DFT results

| formula | space group | functional | result | expt. |
|---|---|---|---|---|
| Ba2PtHg | Fm-3m | linear response in PBEsol | electron-phonon coupling λ 0.63 | - |
| vysotskite (PdS) | P42/m | r²SCAN | energy of formation -0.47 eV/atom | formation enthalpy -75 kJ/mol |
| ScVC₂ | R3̄m | r²SCAN | mean ε2 of the transitions between bands from 800 to 2500 nm 34.6; mean absorption of a small sphere in water from 700 to 1350 nm 5.8 μm² per μm³; mean absorption of a small sphere in water from 400 to 700 nm 14.6 μm² per μm³ | - |
| LiBa₂TcO₆ | Fm3̄m | vdW-DF-cx | volume 13.0 Å³/atom | - |